Task: estimate the LDA result for InSbO₃(11-20) (space group R3m, No. 160) (8.9 Å thick film) (remark: doubtful: it includes the strain energy of another functional's geometry).
Answer: surface energy per unit area 1.04 J/m^2

Task: estimate the r²SCAN result for RhPd₄(10-11) (space group R-3m, No. 166) (7.1 Å thick film).
Answer: surface energy per unit area 1.86 J/m^2

Task: estimate the GGA-PBEsol result for Nb₅Mo₄Co(110) (space group P4/mmm, No. 123) (6.8 Å thick film).
Answer: surface energy per unit area 2.79 J/m^2

Q: What does r2SCAN+rVV10+SOC give for Ti₃MoAl₂(10-10) (space group P-3m1, No. 164) (7.7 Å thick film) (remark: doubtful: it includes the strain energy of another functional's geometry)?
A: The surface energy per unit area is 2.62 J/m^2.